* alpha-potassium octahydrotriborate: r²SCAN strongest infrared line 2524 cm-1, strongest infrared line's intensity 576 km/mol, total infrared intensity 2566 km/mol, highest polar longitudinal frequency 2561 cm-1
* InP4N7 (Pmn2_1): r²SCAN strongest infrared line 1156 cm-1, strongest infrared line's intensity 3613 km/mol, total infrared intensity 18540 km/mol, highest polar longitudinal frequency 1358 cm-1
* Ba3Sc2O6 (I4/mmm): r²SCAN strongest infrared line 297 cm-1, strongest infrared line's intensity 4071 km/mol, total infrared intensity 9333 km/mol, highest polar longitudinal frequency 681 cm-1
* KSbS2 (C2/c): r2SCAN+rVV10 and r2SCAN strongest infrared line 136 cm-1, strongest infrared line's intensity 808 km/mol, total infrared intensity 1428 km/mol, highest polar longitudinal frequency 346 cm-1
* C4H2N5O6Rb (Pc): r2SCAN+rVV10 and r2SCAN strongest infrared line 2866 cm-1, strongest infrared line's intensity 2379 km/mol, total infrared intensity 11646 km/mol, highest polar longitudinal frequency 3254 cm-1
* barium hexafluorozirconate (BaZrF6) (P2_1/c): r²SCAN strongest infrared line 477 cm-1, strongest infrared line's intensity 447 km/mol, total infrared intensity 2371 km/mol, highest polar longitudinal frequency 586 cm-1
* titanium tribromide (TiBr3) (P-1): r2SCAN+U+rVV10 and HSE06 strongest infrared line 226 cm-1, strongest infrared line's intensity 366 km/mol, total infrared intensity 845 km/mol, highest polar longitudinal frequency 332 cm-1
* dipotassium cyanurate (K2C3O3N3H) (Cmcm): r²SCAN strongest infrared line 1454 cm-1, strongest infrared line's intensity 2169 km/mol, total infrared intensity 9164 km/mol, highest polar longitudinal frequency 3386 cm-1
* Ba2CrO3F (P4/nmm): r2SCAN+U and HSE06 strongest infrared line 363 cm-1, strongest infrared line's intensity 2009 km/mol, total infrared intensity 4657 km/mol, highest polar longitudinal frequency 643 cm-1
* LiNd2IrO6 (P2_1/c): r2SCAN and HSE06 strongest infrared line 563 cm-1, strongest infrared line's intensity 798 km/mol, total infrared intensity 8907 km/mol, highest polar longitudinal frequency 703 cm-1
* InCrWO6 (P-31c): r2SCAN+U and HSE06 strongest infrared line 450 cm-1, strongest infrared line's intensity 3308 km/mol, total infrared intensity 9933 km/mol, highest polar longitudinal frequency 769 cm-1
* Bi2Sn2S5 (P-3m1): r2SCAN+rVV10 and r2SCAN strongest infrared line 62 cm-1, strongest infrared line's intensity 6562 km/mol, total infrared intensity 9566 km/mol, highest polar longitudinal frequency 254 cm-1
* cadmium metaarsenate (CdAs2O6) (P-31m): r²SCAN strongest infrared line 534 cm-1, strongest infrared line's intensity 2984 km/mol, total infrared intensity 5951 km/mol, highest polar longitudinal frequency 773 cm-1
* Sr2MgP2 (Cmc2_1): r2SCAN+rVV10 and r2SCAN strongest infrared line 329 cm-1, strongest infrared line's intensity 444 km/mol, total infrared intensity 2469 km/mol, highest polar longitudinal frequency 375 cm-1
* Al2SbP (P-4m2): r2SCAN+rVV10 and r2SCAN strongest infrared line 389 cm-1, strongest infrared line's intensity 975 km/mol, total infrared intensity 1562 km/mol, highest polar longitudinal frequency 426 cm-1
* cadmium pyroborate (Cd2B2O5) (P-1): r²SCAN strongest infrared line 1341 cm-1, strongest infrared line's intensity 2577 km/mol, total infrared intensity 7346 km/mol, highest polar longitudinal frequency 1492 cm-1
* Ba2CaAs2 (P2_1/c): r2SCAN+rVV10 and r2SCAN strongest infrared line 209 cm-1, strongest infrared line's intensity 175 km/mol, total infrared intensity 1240 km/mol, highest polar longitudinal frequency 251 cm-1
* YZnAsO (P4/nmm): r²SCAN strongest infrared line 361 cm-1, strongest infrared line's intensity 1500 km/mol, total infrared intensity 3230 km/mol, highest polar longitudinal frequency 560 cm-1
* Y2Hf2O5S2 (I4/mmm): r²SCAN strongest infrared line 612 cm-1, strongest infrared line's intensity 3289 km/mol, total infrared intensity 11651 km/mol, highest polar longitudinal frequency 957 cm-1
* sodium trithiophosphate (Na3POS3) (Cmc2_1): r²SCAN strongest infrared line 576 cm-1, strongest infrared line's intensity 660 km/mol, total infrared intensity 2618 km/mol, highest polar longitudinal frequency 1058 cm-1
* PdGaF6 (P-1): r2SCAN and HSE06 strongest infrared line 534 cm-1, strongest infrared line's intensity 644 km/mol, total infrared intensity 2443 km/mol, highest polar longitudinal frequency 652 cm-1
* Bi2Se2S (R-3m): r2SCAN+rVV10 and r2SCAN strongest infrared line 89 cm-1, strongest infrared line's intensity 2591 km/mol, total infrared intensity 3285 km/mol, highest polar longitudinal frequency 249 cm-1
* cadmium diarsenide (CdAs2) (I4_122): r2SCAN+rVV10 and r2SCAN strongest infrared line 192 cm-1, strongest infrared line's intensity 124 km/mol, total infrared intensity 335 km/mol, highest polar longitudinal frequency 246 cm-1
* SrVTeO6 (P-31c): r2SCAN and HSE06 strongest infrared line 336 cm-1, strongest infrared line's intensity 2614 km/mol, total infrared intensity 6811 km/mol, highest polar longitudinal frequency 729 cm-1
* MgNiCoF6 (P-31c): r2SCAN+U and HSE06 strongest infrared line 409 cm-1, strongest infrared line's intensity 986 km/mol, total infrared intensity 2154 km/mol, highest polar longitudinal frequency 574 cm-1
* BaSc2Te4 (Pnma): r2SCAN+rVV10 and r2SCAN strongest infrared line 196 cm-1, strongest infrared line's intensity 700 km/mol, total infrared intensity 2932 km/mol, highest polar longitudinal frequency 250 cm-1
* LaInTe2 (Amm2): r2SCAN+rVV10 and r2SCAN strongest infrared line 92 cm-1, strongest infrared line's intensity 356 km/mol, total infrared intensity 1208 km/mol, highest polar longitudinal frequency 168 cm-1
* BiNiB3O7 (Aem2): r2SCAN+U and HSE06 strongest infrared line 1129 cm-1, strongest infrared line's intensity 3697 km/mol, total infrared intensity 11751 km/mol, highest polar longitudinal frequency 1316 cm-1
* Chinese blue (BaCuSi4O10): r2SCAN and HSE06 strongest infrared line 1000 cm-1, strongest infrared line's intensity 2770 km/mol, total infrared intensity 12141 km/mol, highest polar longitudinal frequency 1294 cm-1
* Sm2Cu(SO4)2(TeO3)2 (P-1): r2SCAN and HSE06 strongest infrared line 1190 cm-1, strongest infrared line's intensity 2364 km/mol, total infrared intensity 14692 km/mol, highest polar longitudinal frequency 1251 cm-1
* HgCd2Se3 (Cc): r2SCAN+rVV10 and r2SCAN strongest infrared line 154 cm-1, strongest infrared line's intensity 307 km/mol, total infrared intensity 1076 km/mol, highest polar longitudinal frequency 199 cm-1
* NiMnP2O7 (C2): r2SCAN+U and HSE06 strongest infrared line 1063 cm-1, strongest infrared line's intensity 1758 km/mol, total infrared intensity 8475 km/mol, highest polar longitudinal frequency 1219 cm-1